r2SCAN+SOC gives electrons in Ba2H3Br (P-3m1) a Seebeck coefficient at 300 K and a carrier concentration of 1e+18 cm⁻³ of -526 uV/K, a Seebeck coefficient at 300 K and a carrier concentration of 1e+19 cm⁻³ of -329 uV/K, a Seebeck coefficient at 300 K and a carrier concentration of 1e+20 cm⁻³ of -148 uV/K and a Seebeck coefficient at 300 K and a carrier concentration of 1e+21 cm⁻³ of -43 uV/K.

r2SCAN+SOC predicts that electrons in BaSr2AsN (P4/mmm) (remark: The undoped crystal's own electrons and holes change the coefficient by 10 μV/K or more up to 10¹⁸ per cm³ at 300 K, up to 10¹⁹ at 600 K and up to 10²⁰ at 900 K, and the second set's often at heavier doping and lower temperature too. Those values hang on the gap, and on giving electrons and holes the same relaxation time. r2SCAN usually makes a gap too narrow. HSE06 gives these bands a gap of 0.50 eV) has a Seebeck coefficient at 300 K and a carrier concentration of 1e+18 cm⁻³ of -134 uV/K, a Seebeck coefficient at 300 K and a carrier concentration of 1e+19 cm⁻³ of -173 uV/K and a Seebeck coefficient at 300 K and a carrier concentration of 1e+20 cm⁻³ of -67 uV/K.

r2SCAN+SOC predicts that p-type transport in triclinic AgH₃C₅O₃S (P1̄) has a Seebeck coefficient at 300 K and a carrier concentration of 1e+18 cm⁻³ of 659 uV/K, a Seebeck coefficient at 300 K and a carrier concentration of 1e+19 cm⁻³ of 461 uV/K, a Seebeck coefficient at 300 K and a carrier concentration of 1e+20 cm⁻³ of 268 uV/K and a Seebeck coefficient at 300 K and a carrier concentration of 1e+21 cm⁻³ of 104 uV/K.

r2SCAN+SOC gives mobile electrons in orthorhombic Ba₂CaPd₃O₆ (Fmmm) a Seebeck coefficient at 300 K and a carrier concentration of 1e+18 cm⁻³ of -741 uV/K, a Seebeck coefficient at 300 K and a carrier concentration of 1e+19 cm⁻³ of -542 uV/K, a Seebeck coefficient at 300 K and a carrier concentration of 1e+20 cm⁻³ of -344 uV/K and a Seebeck coefficient at 300 K and a carrier concentration of 1e+21 cm⁻³ of -149 uV/K.

r2SCAN+SOC gives mobile electrons in monoclinic Sr₃Al₂As₄ (C2/c) a Seebeck coefficient at 300 K and a carrier concentration of 1e+18 cm⁻³ of -491 uV/K, a Seebeck coefficient at 300 K and a carrier concentration of 1e+19 cm⁻³ of -298 uV/K, a Seebeck coefficient at 300 K and a carrier concentration of 1e+20 cm⁻³ of -140 uV/K and a Seebeck coefficient at 300 K and a carrier concentration of 1e+21 cm⁻³ of -67 uV/K.

HSE06 gives p-type transport in trigonal Dy₂O₂(CN₂) (P3̄m1) a Seebeck coefficient at 300 K and a carrier concentration of 1e+18 cm⁻³ of 721 uV/K, a Seebeck coefficient at 300 K and a carrier concentration of 1e+19 cm⁻³ of 522 uV/K, a Seebeck coefficient at 300 K and a carrier concentration of 1e+20 cm⁻³ of 324 uV/K and a Seebeck coefficient at 300 K and a carrier concentration of 1e+21 cm⁻³ of 130 uV/K.

HSE06 predicts that holes in TmCuPb (P63mc) has a Seebeck coefficient at 300 K and a carrier concentration of 1e+18 cm⁻³ of -10 uV/K, a Seebeck coefficient at 300 K and a carrier concentration of 1e+19 cm⁻³ of -10 uV/K, a Seebeck coefficient at 300 K and a carrier concentration of 1e+20 cm⁻³ of -10 uV/K and a Seebeck coefficient at 300 K and a carrier concentration of 1e+21 cm⁻³ of 0 uV/K.

HSE06+SOC gives electrons in KCaCl3 (Pm-3m) a Seebeck coefficient at 300 K and a carrier concentration of 1e+18 cm⁻³ of -393 uV/K, a Seebeck coefficient at 300 K and a carrier concentration of 1e+19 cm⁻³ of -203 uV/K and a Seebeck coefficient at 300 K and a carrier concentration of 1e+20 cm⁻³ of -63 uV/K.

r2SCAN+SOC predicts that p-type transport in orthorhombic Ga₂GeO₄ (Ama2) has a Seebeck coefficient at 300 K and a carrier concentration of 1e+18 cm⁻³ of 706 uV/K, a Seebeck coefficient at 300 K and a carrier concentration of 1e+19 cm⁻³ of 508 uV/K, a Seebeck coefficient at 300 K and a carrier concentration of 1e+20 cm⁻³ of 312 uV/K and a Seebeck coefficient at 300 K and a carrier concentration of 1e+21 cm⁻³ of 131 uV/K.

HSE06+SOC predicts that p-type transport in monoclinic AgB₄O₆F (C2) (remark: The holes are so heavy that they may hop rather than move in bands, which the calculation assumes) has a Seebeck coefficient at 300 K and a carrier concentration of 1e+18 cm⁻³ of 817 uV/K, a Seebeck coefficient at 300 K and a carrier concentration of 1e+19 cm⁻³ of 619 uV/K, a Seebeck coefficient at 300 K and a carrier concentration of 1e+20 cm⁻³ of 420 uV/K and a Seebeck coefficient at 300 K and a carrier concentration of 1e+21 cm⁻³ of 222 uV/K.

HSE06+SOC predicts that holes in BaCu2GeS4 (P3121) has a Seebeck coefficient at 300 K and a carrier concentration of 1e+18 cm⁻³ of 527 uV/K, a Seebeck coefficient at 300 K and a carrier concentration of 1e+19 cm⁻³ of 331 uV/K, a Seebeck coefficient at 300 K and a carrier concentration of 1e+20 cm⁻³ of 145 uV/K and a Seebeck coefficient at 300 K and a carrier concentration of 1e+21 cm⁻³ of 47 uV/K.

r2SCAN+SOC predicts that mobile electrons in cubic Y₄C₃ (I4̄3d) (remark: The undoped crystal's own electrons and holes change the coefficient by 10 μV/K or more up to 10¹⁸ per cm³ at 900 K, and the second set's often at heavier doping and lower temperature too. Those values hang on the gap, and on giving electrons and holes the same relaxation time. r2SCAN usually makes a gap too narrow. HSE06 gives these bands a gap of 1.13 eV) has a Seebeck coefficient at 300 K and a carrier concentration of 1e+18 cm⁻³ of -452 uV/K, a Seebeck coefficient at 300 K and a carrier concentration of 1e+19 cm⁻³ of -259 uV/K, a Seebeck coefficient at 300 K and a carrier concentration of 1e+20 cm⁻³ of -101 uV/K and a Seebeck coefficient at 300 K and a carrier concentration of 1e+21 cm⁻³ of -32 uV/K.

r2SCAN+SOC gives electrons in H-type La2Si2O7 (P-1) (remark: The electrons are so heavy that they may hop rather than move in bands, which the calculation assumes) a Seebeck coefficient at 300 K and a carrier concentration of 1e+18 cm⁻³ of -854 uV/K, a Seebeck coefficient at 300 K and a carrier concentration of 1e+19 cm⁻³ of -655 uV/K, a Seebeck coefficient at 300 K and a carrier concentration of 1e+20 cm⁻³ of -457 uV/K and a Seebeck coefficient at 300 K and a carrier concentration of 1e+21 cm⁻³ of -257 uV/K.

HSE06+SOC gives p-type transport in monoclinic Sc₄OsCl₄ (C2/c) a Seebeck coefficient at 300 K and a carrier concentration of 1e+18 cm⁻³ of 684 uV/K, a Seebeck coefficient at 300 K and a carrier concentration of 1e+19 cm⁻³ of 485 uV/K, a Seebeck coefficient at 300 K and a carrier concentration of 1e+20 cm⁻³ of 286 uV/K and a Seebeck coefficient at 300 K and a carrier concentration of 1e+21 cm⁻³ of 83 uV/K.

r2SCAN+SOC gives holes in Ba2WO3F4 (Cc) (remark: The holes are so heavy that they may hop rather than move in bands, which the calculation assumes) a Seebeck coefficient at 300 K and a carrier concentration of 1e+18 cm⁻³ of 785 uV/K, a Seebeck coefficient at 300 K and a carrier concentration of 1e+19 cm⁻³ of 586 uV/K, a Seebeck coefficient at 300 K and a carrier concentration of 1e+20 cm⁻³ of 388 uV/K and a Seebeck coefficient at 300 K and a carrier concentration of 1e+21 cm⁻³ of 188 uV/K.

HSE06+SOC gives mobile electrons in monoclinic In₂Se₃ (diindium triselenide) (Cc) a Seebeck coefficient at 300 K and a carrier concentration of 1e+18 cm⁻³ of -257 uV/K, a Seebeck coefficient at 300 K and a carrier concentration of 1e+19 cm⁻³ of -96 uV/K and a Seebeck coefficient at 300 K and a carrier concentration of 1e+20 cm⁻³ of -26 uV/K.

r2SCAN+SOC predicts that p-type transport in monoclinic ZnSnSbP (Cc) (remark: The undoped crystal's own electrons and holes change the coefficient by 10 μV/K or more up to 10¹⁸ per cm³ at 600 K and up to 10¹⁹ at 900 K, and the second set's often at heavier doping and lower temperature too. Those values hang on the gap, and on giving electrons and holes the same relaxation time. r2SCAN usually makes a gap too narrow. HSE06 gives these bands a gap of 0.91 eV) has a Seebeck coefficient at 300 K and a carrier concentration of 1e+18 cm⁻³ of 345 uV/K, a Seebeck coefficient at 300 K and a carrier concentration of 1e+19 cm⁻³ of 174 uV/K, a Seebeck coefficient at 300 K and a carrier concentration of 1e+20 cm⁻³ of 74 uV/K and a Seebeck coefficient at 300 K and a carrier concentration of 1e+21 cm⁻³ of 33 uV/K.

HSE06+SOC predicts that p-type transport in γ-magnesium orthosilicate has a Seebeck coefficient at 300 K and a carrier concentration of 1e+18 cm⁻³ of 841 uV/K, a Seebeck coefficient at 300 K and a carrier concentration of 1e+19 cm⁻³ of 643 uV/K, a Seebeck coefficient at 300 K and a carrier concentration of 1e+20 cm⁻³ of 445 uV/K and a Seebeck coefficient at 300 K and a carrier concentration of 1e+21 cm⁻³ of 248 uV/K.

HSE06+SOC gives p-type transport in tetragonal In₂TeS₄ (I4/m) a Seebeck coefficient at 300 K and a carrier concentration of 1e+18 cm⁻³ of 744 uV/K, a Seebeck coefficient at 300 K and a carrier concentration of 1e+19 cm⁻³ of 546 uV/K, a Seebeck coefficient at 300 K and a carrier concentration of 1e+20 cm⁻³ of 349 uV/K and a Seebeck coefficient at 300 K and a carrier concentration of 1e+21 cm⁻³ of 161 uV/K.

r2SCAN+SOC gives mobile electrons in orthorhombic Sn₇GeO₁₆ (Immm) a Seebeck coefficient at 300 K and a carrier concentration of 1e+18 cm⁻³ of -301 uV/K, a Seebeck coefficient at 300 K and a carrier concentration of 1e+19 cm⁻³ of -126 uV/K and a Seebeck coefficient at 300 K and a carrier concentration of 1e+20 cm⁻³ of -33 uV/K.

r2SCAN+SOC gives p-type transport in trigonal ScAlTeO₆ (P3̄1c) a Seebeck coefficient at 300 K and a carrier concentration of 1e+18 cm⁻³ of 783 uV/K, a Seebeck coefficient at 300 K and a carrier concentration of 1e+19 cm⁻³ of 585 uV/K, a Seebeck coefficient at 300 K and a carrier concentration of 1e+20 cm⁻³ of 387 uV/K and a Seebeck coefficient at 300 K and a carrier concentration of 1e+21 cm⁻³ of 196 uV/K.

r2SCAN+SOC predicts that mobile electrons in cubic BaSrAuSb (F4̄3m) (remark: The undoped crystal's own electrons and holes change the coefficient by 10 μV/K or more up to 10¹⁹ per cm³ at 900 K, and the second set's often at heavier doping and lower temperature too. Those values hang on the gap, and on giving electrons and holes the same relaxation time. r2SCAN usually makes a gap too narrow. HSE06 gives these bands a gap of 0.85 eV) has a Seebeck coefficient at 300 K and a carrier concentration of 1e+18 cm⁻³ of -499 uV/K, a Seebeck coefficient at 300 K and a carrier concentration of 1e+19 cm⁻³ of -304 uV/K, a Seebeck coefficient at 300 K and a carrier concentration of 1e+20 cm⁻³ of -132 uV/K and a Seebeck coefficient at 300 K and a carrier concentration of 1e+21 cm⁻³ of -52 uV/K.

r2SCAN+SOC gives p-type transport in rhombohedral BaCa₆V₄O₁₇ (R3̄m) (remark: The holes are so heavy that they may hop rather than move in bands, which the calculation assumes) a Seebeck coefficient at 300 K and a carrier concentration of 1e+18 cm⁻³ of 767 uV/K, a Seebeck coefficient at 300 K and a carrier concentration of 1e+19 cm⁻³ of 568 uV/K, a Seebeck coefficient at 300 K and a carrier concentration of 1e+20 cm⁻³ of 369 uV/K and a Seebeck coefficient at 300 K and a carrier concentration of 1e+21 cm⁻³ of 164 uV/K.

r2SCAN+SOC gives holes in CaZrGe2O7 (C2) a Seebeck coefficient at 300 K and a carrier concentration of 1e+18 cm⁻³ of 688 uV/K, a Seebeck coefficient at 300 K and a carrier concentration of 1e+19 cm⁻³ of 490 uV/K, a Seebeck coefficient at 300 K and a carrier concentration of 1e+20 cm⁻³ of 296 uV/K and a Seebeck coefficient at 300 K and a carrier concentration of 1e+21 cm⁻³ of 134 uV/K.

HSE06+SOC gives p-type transport in monoclinic Sr₂Sb₂O₂Se₃ (C2/m) a Seebeck coefficient at 300 K and a carrier concentration of 1e+18 cm⁻³ of 410 uV/K, a Seebeck coefficient at 300 K and a carrier concentration of 1e+19 cm⁻³ of 219 uV/K, a Seebeck coefficient at 300 K and a carrier concentration of 1e+20 cm⁻³ of 82 uV/K and a Seebeck coefficient at 300 K and a carrier concentration of 1e+21 cm⁻³ of 31 uV/K.

HSE06+SOC gives electrons in Bi2Si2O7 (C2/m) a Seebeck coefficient at 300 K and a carrier concentration of 1e+18 cm⁻³ of -468 uV/K, a Seebeck coefficient at 300 K and a carrier concentration of 1e+19 cm⁻³ of -273 uV/K, a Seebeck coefficient at 300 K and a carrier concentration of 1e+20 cm⁻³ of -106 uV/K and a Seebeck coefficient at 300 K and a carrier concentration of 1e+21 cm⁻³ of -27 uV/K.

HSE06+SOC predicts that mobile electrons in orthorhombic Y₃BiO₇ (Cmcm) has a Seebeck coefficient at 300 K and a carrier concentration of 1e+18 cm⁻³ of -439 uV/K, a Seebeck coefficient at 300 K and a carrier concentration of 1e+19 cm⁻³ of -246 uV/K, a Seebeck coefficient at 300 K and a carrier concentration of 1e+20 cm⁻³ of -89 uV/K and a Seebeck coefficient at 300 K and a carrier concentration of 1e+21 cm⁻³ of -23 uV/K.

HSE06+SOC gives electrons in claudetite II (As2O3) (P21/c) a Seebeck coefficient at 300 K and a carrier concentration of 1e+18 cm⁻³ of -564 uV/K, a Seebeck coefficient at 300 K and a carrier concentration of 1e+19 cm⁻³ of -368 uV/K, a Seebeck coefficient at 300 K and a carrier concentration of 1e+20 cm⁻³ of -184 uV/K and a Seebeck coefficient at 300 K and a carrier concentration of 1e+21 cm⁻³ of -67 uV/K.

r2SCAN+SOC predicts that mobile electrons in rock-salt lead(II) telluride (remark: The undoped crystal's own electrons and holes change the coefficient by 10 μV/K or more up to 10¹⁸ per cm³ at 300 K, up to 10¹⁹ at 600 K and up to 10¹⁹ at 900 K, and the second set's often at heavier doping and lower temperature too. Those values hang on the gap, and on giving electrons and holes the same relaxation time. r2SCAN usually makes a gap too narrow. HSE06 gives these bands a gap of 0.20 eV) has a Seebeck coefficient at 300 K and a carrier concentration of 1e+18 cm⁻³ of -211 uV/K, a Seebeck coefficient at 300 K and a carrier concentration of 1e+19 cm⁻³ of -95 uV/K and a Seebeck coefficient at 300 K and a carrier concentration of 1e+20 cm⁻³ of -43 uV/K.

HSE06+SOC predicts that electrons in Mg5Pd10Si16 (F-43m) has a Seebeck coefficient at 300 K and a carrier concentration of 1e+18 cm⁻³ of -77 uV/K, a Seebeck coefficient at 300 K and a carrier concentration of 1e+19 cm⁻³ of -77 uV/K, a Seebeck coefficient at 300 K and a carrier concentration of 1e+20 cm⁻³ of -75 uV/K and a Seebeck coefficient at 300 K and a carrier concentration of 1e+21 cm⁻³ of -36 uV/K.

r2SCAN+SOC gives holes in Ba3Ti3O6(BO3)2 (P-62m) (remark: The holes are so heavy that they may hop rather than move in bands, which the calculation assumes) a Seebeck coefficient at 300 K and a carrier concentration of 1e+18 cm⁻³ of 760 uV/K, a Seebeck coefficient at 300 K and a carrier concentration of 1e+19 cm⁻³ of 561 uV/K, a Seebeck coefficient at 300 K and a carrier concentration of 1e+20 cm⁻³ of 364 uV/K and a Seebeck coefficient at 300 K and a carrier concentration of 1e+21 cm⁻³ of 170 uV/K.

r2SCAN+SOC gives mobile electrons in monoclinic Ga₃AsTe₂Se (Cm) (remark: The undoped crystal's own electrons and holes change the coefficient by 10 μV/K or more up to 10¹⁸ per cm³ at 900 K, and the second set's often at heavier doping and lower temperature too. Those values hang on the gap, and on giving electrons and holes the same relaxation time. r2SCAN usually makes a gap too narrow. HSE06 gives these bands a gap of 1.31 eV) a Seebeck coefficient at 300 K and a carrier concentration of 1e+18 cm⁻³ of -293 uV/K, a Seebeck coefficient at 300 K and a carrier concentration of 1e+19 cm⁻³ of -168 uV/K, a Seebeck coefficient at 300 K and a carrier concentration of 1e+20 cm⁻³ of -80 uV/K and a Seebeck coefficient at 300 K and a carrier concentration of 1e+21 cm⁻³ of -25 uV/K.